| Compound | Space group | Functional | Remark | Result |
|---|---|---|---|---|
| I2NaTl | R3m | PET-MAD-S 1.6 (machine-learned potential) | - | C44 5.58 GPa; Poisson's ratio (Hill) 0.322; aggregate compressional wave velocity VP 2.147 km/s; S-wave velocity of the polycrystalline material 1.100 km/s; Debye temperature derived from elastic moduli 108.5 K |
| GaGeN2Ti4 | P-6m2 | PET-OMat-S (machine-learned potential) | - | C44 115.9 GPa; Poisson's ratio (Hill) 0.252; aggregate compressional wave velocity VP 6.892 km/s; S-wave velocity of the polycrystalline material 3.969 km/s; Debye temperature derived from elastic moduli 557.3 K |
| AlB2 | P6/mmm | DFT-PBEsol | doubtful | C44 54.46 GPa |
| ZrNbMo | I4mm | DFT-PBEsol | - | C44 -3.91 GPa; Drude ħω_p (rms average over x, y and z) 5.348 eV; in-plane Drude plasma frequency 5.816 eV; unscreened plasma frequency along c 4.260 eV; direction-averaged ρλ 7.605 10⁻¹⁶ Ω m²; bulk resistivity × MFP, basal plane 6.514 10⁻¹⁶ Ω m² |
| BeCu2GeSe4 | I-42m | PET-OMAD-S (machine-learned potential) | - | C44 47.31 GPa; Poisson's ratio (Hill) 0.294; aggregate compressional wave velocity VP 4.593 km/s; S-wave velocity of the polycrystalline material 2.480 km/s; Debye temperature derived from elastic moduli 303.9 K |
| Zr3V2Zn | P4/mmm | PET-OMAD-S (machine-learned potential) | not the ground state | C44 31.72 GPa; Poisson's ratio (Hill) 0.412; aggregate compressional wave velocity VP 4.439 km/s; S-wave velocity of the polycrystalline material 1.718 km/s; Debye temperature derived from elastic moduli 222.7 K |
| Al6GaSb7 | I-4m2 | PET-OMat-S (machine-learned potential) | - | C44 36.36 GPa; Poisson's ratio (Hill) 0.257; empirically estimated Vickers hardness 4.276 GPa; aggregate compressional wave velocity VP 4.508 km/s; S-wave velocity of the polycrystalline material 2.579 km/s; Debye temperature derived from elastic moduli 273.9 K |
| LuTlTe2 | R-3m | PET-OMAD-S (machine-learned potential) | - | C44 28.31 GPa; Poisson's ratio (Hill) 0.284; aggregate compressional wave velocity VP 2.606 km/s; S-wave velocity of the polycrystalline material 1.432 km/s; Debye temperature derived from elastic moduli 150.1 K |
| Au7Cu2 | P-31m | PET-OMat-S (machine-learned potential) | - | C44 21.66 GPa; maximum phonon frequency at Γ (simulation cell) 163.6 cm-1; Poisson's ratio (Hill) 0.440; aggregate compressional wave velocity VP 3.065 km/s; S-wave velocity of the polycrystalline material 1.000 km/s; Debye temperature derived from elastic moduli 132.4 K |
| MoN2Ti | P-6 | PET-OMAD-S (machine-learned potential) | - | C44 159.5 GPa; Poisson's ratio (Hill) 0.280; aggregate compressional wave velocity VP 8.255 km/s; S-wave velocity of the polycrystalline material 4.562 km/s; Debye temperature derived from elastic moduli 695.3 K |
| Al7P4As2Sb | R3m | PET-OMat-S (machine-learned potential) | - | C44 35.95 GPa; Poisson's ratio (Hill) 0.263; empirically estimated Vickers hardness 6.016 GPa; aggregate compressional wave velocity VP 6.375 km/s; S-wave velocity of the polycrystalline material 3.617 km/s; Debye temperature derived from elastic moduli 422.5 K |
| F6PRh | R-3 | DFT-PBEsol | - | C44 18.08 GPa; highest spin magnetic moment among all atomic sites 1.802 μ_B; Poisson's ratio (Hill) 0.273; aggregate compressional wave velocity VP 3.040 km/s; S-wave velocity of the polycrystalline material 1.698 km/s; Debye temperature derived from elastic moduli 241.8 K |
| AuCs5I4 | I4/mmm | PET-OMat-S (machine-learned potential) | - | C44 2.32 GPa; Poisson's ratio (Hill) 0.295; aggregate compressional wave velocity VP 1.871 km/s; S-wave velocity of the polycrystalline material 1.008 km/s; Debye temperature derived from elastic moduli 85.97 K |
| FeInIrZr | F-43m | DFT-PBEsol | - | C44 106.8 GPa; Poisson's ratio (Hill) 0.299; aggregate compressional wave velocity VP 5.179 km/s; S-wave velocity of the polycrystalline material 2.774 km/s; Debye temperature derived from elastic moduli 367.0 K |
| As2AuCuSr2 | P-6m2 | DFT-HSE06 | - | C44 31.95 GPa; Poisson's ratio (Hill) 0.234; aggregate compressional wave velocity VP 4.042 km/s; S-wave velocity of the polycrystalline material 2.381 km/s; Debye temperature derived from elastic moduli 272.9 K |
| Na4P2Sr | R-3m | PET-MAD-S 1.6 (machine-learned potential) | - | C44 12.43 GPa; Poisson's ratio (Hill) 0.305; aggregate compressional wave velocity VP 4.653 km/s; S-wave velocity of the polycrystalline material 2.466 km/s; Debye temperature derived from elastic moduli 285.4 K |